Formula  Space group  Case  Method  Remark  Result
a single Zr adatom on Mo(211)  -  -  transition-state theory on PBEsol with r2SCAN+rVV10's prefactor  the same calculation in r2SCAN+rVV10 missed its lab check on barriers  k_hop,2 per path, second-easiest direction (T = 25 °C) 6e-30 s⁻¹; k_hop,2 per path, second-easiest direction (T = 100 °C) 1.6e-21 s⁻¹; k_hop,2 per path, second-easiest direction (T = 250 °C) 6.5e-12 s⁻¹; k_hop,2 per path, second-easiest direction (T = 400 °C) 1.4e-06 s⁻¹
bixbyite In2O3  Ia-3  Te on O's site, net spin 1 μB at charge +3 and 0 μB at charge +2, in a metastable form at charge +2  HISS  it has rearranged away from the named sites; one charge is never the lowest (negative U); such barriers missed their lab check, and real ones can be far lower  ΔEb for e⁻ capture (Marcus), initial charge state +3 0.01 eV
an interstitial N2 molecule in amorphous In-Ga-Zn oxide (In:Ga:Zn = 5:1:3)  -  -  HISS  a learned potential made the glass; not checked against measurements; a lower hop is often missed; one hop doesn't show how mobile it is  spread (1σ) over sites adjacent to voids in the lowest barrier for an elementary N₂ diffusion step at charge 0 0.86 eV
dimolybdenum carbide (Mo₂C)  Pbcn  migration of the Au interstitial, axes a < c < b  r2SCAN  not checked against measurements  migration barrier Em (∥ [001]) 0.92 eV; in-plane (010) migration barrier, upper bound 2.28 eV; upper bound on the migration barrier for three-dimensional diffusion 2.54 eV; solution energy at the highest saddle point, relative to bulk Au 7.58 eV
SiO₂(101) (α-cristobalite, single SiOH: 4.9 nm⁻²)  -  C atom (in a molecule with no bond to the surface; bonded to 3 H and Si; one of 3 alike) of intact adsorbed SiMe3(OEt), coverage 0.61 × 10¹⁴ cm⁻²  PBEsol ΔSCF on r2SCAN+rVV10 geometries  not checked against measurements  core-level C 1s binding-energy shift (relative to C bonded to 3 H and Si in gaseous SiMe3(OEt)) -0.12 eV
Mn at the (114)[11̄0] Σ9 STGB of fcc Ir  -  substitutional solute on the Ir site, 3.19 atoms nm⁻²  PBEsol  a lower structure may exist  magnetic moment at the Mn solute site 3.40 μB
five-coordinate site of GaF₃(011̄2)  -  ligand transfer F* + SiCl3(CH3) → Cl* + SiFCl2(CH3), which hands Cl to a top Ga atom (originally bonded to 5 F), 2.01 nm² surface cell  transition-state theory on ωB97M-V//r2SCAN+rVV10  r2SCAN+rVV10 missed its lab check on barriers  log10 of the rate per empty site in s⁻¹ for gas-phase reactant at 1 Torr crossing the barrier at 150 °C 4.4; log10 of the rate per empty site in s⁻¹ for gas-phase reactant at 1 Torr crossing the barrier at 250 °C 3.5; log10 of the rate per empty site in s⁻¹ for gas-phase reactant at 1 Torr crossing the barrier at 350 °C 3.0; log10(k/s⁻¹) from the adsorbed state at 150 °C 7.3; log10(k/s⁻¹) from the adsorbed state at 250 °C 8.2; log10(k/s⁻¹) from the adsorbed state at 350 °C 8.9
clean (010) surface of β-Ga₂O₃  -  Cl atom (in Cl4Ta; bonded to Ta, and to Ga of the surface; Cl-Ta 2.40 Å, Cl-surface Ga 2.36 Å; one of 2 alike) of reacted TaCl5 (split into Cl4Ta (on Ga and O) and Cl (on Ga)), coverage 0.73 × 10¹⁴ cm⁻²  r2SCAN ΔSCF on r2SCAN+rVV10 geometries  not checked against measurements; the surface is metastable, as it has a lower form; other products may be lower  Cl 2p3/2 binding energy shift with respect to the mean Cl bonded to Ta in the free TaCl₅ molecule (5 atoms) -0.46 eV; initial-state contribution to the Cl 2p3/2 core-level shift relative to Cl bonded to Ta in gaseous TaCl₅, a mean over 5 such atoms 0.58 eV; final-state component of the Cl 2p3/2 core-level shift (CLS) vs. Cl bonded to Ta in gas-phase TaCl₅, mean of 5 such atoms -1.04 eV